Computed values

With GAM, we obtain for a neutral Se vacancy (site 2 of 5) in Ta2Sn3Se10 in P-1 (30-atom cell) (remark: doubtful: the average over energy may be far from the value at the Fermi level itself, and can even change the other way) an electronic DOS in a window of about ±0.4 eV centered on the Fermi energy of 0.236 states/eV per atom.

Calculations on monoclinic AgAuS₂SnTe in Cc, No. 9 with GGA-PBEsol (remark: doubtful: the cell and its end members may not have kept one structure) yield an enthalpy of mixing ΔH_mix from the Cmc21 end members Ag₂SnS₂Te and Au₂SnS₂Te of -7.242 meV per atom.